## Co (Fd-3m), (001) surface, 7.6 Å film
DFT-LDA results
magnetic moment per atom: 1.7 μB per atom

## cubic K<sub>2</sub>NaCoF<sub>6</sub> (F-43m, cubic)
PBE+U results
magnetic moment per atom: 0.4 μB per atom

## 1T-CrTe<sub>2</sub>, 2D sheet, layer count 4
rev-vdW-DF2 results
magnetic moment per atom: 0.8 μB per atom

## CrB (Cmcm), (001) surface, 5.8 Å film
rev-vdW-DF2 results
magnetic moment per atom: 0.3 μB per atom